When the (0 1 0) face of triclinic NiV2O6 is calculated with r2SCAN+U, the surface energy per unit area is 0.52 J m-2. When the (1 1 2) face of Ti2Ge (I4/mcm) is calculated with r2SCAN, the surface energy per unit area is 1.96 J m-2. We ran r2SCAN on the (111) surface of Ca24Ti3SnO32 (Pm-3m) and found that its surface energy per unit area is 1.84 J m-2. When the (1 1 0) face of Y5AuTe4 (I4/m) is calculated with r2SCAN+rVV10, the surface energy per unit area is 0.75 J m-2.